DFT (PBEsol) gives CdNiSeTe in Cm, monoclinic an average distance from the Ni site to its 4 nearest neighbors of 2.425 Å.